First-principles data

When an F atom (bonded to C; F-C 1.38 Å; one of 2 alike) of intact adsorbed hexafluorobutadiene on bare Ru(0001) (coverage 0.99 per nm²) is calculated with r2SCAN ΔSCF on r2SCAN+rVV10 geometries (remark: not checked against measurements), the core-level F 1s binding-energy shift (relative to F bonded to C in gaseous C4F6, a mean over 2 such atoms, after adding the adsorbate-free surface's work function) is -4.21 eV, the initial-state part of the F 1s shift (relative to F bonded to C in gaseous C4F6, a mean over 2 such atoms, after adding the adsorbate-free surface's work function) is -1.35 eV and the final-state (screening) part of the F 1s shift (relative to F bonded to C in gaseous C4F6, a mean over 2 such atoms, after adding the adsorbate-free surface's work function) is -2.86 eV. We ran HSE06 ΔSCF on r2SCAN geometries on the titanium-fluorine pair (Ti_Si–F_C) in 4H-SiC (4H polytype, charge +3, on the C site with 4 Si at 1.88 to 1.90 Å and the Si site with 4 C at 1.88 to 1.89 Å, atom: F with 3 Si at 1.92 to 2.36 Å and 1 Ti at 2.02 Å, part of the defect) (remark: such values missed their lab check, which had only other elements) and found that its core-level F 1s binding-energy shift (relative to F on C's site at charge +1) is 1.52 eV.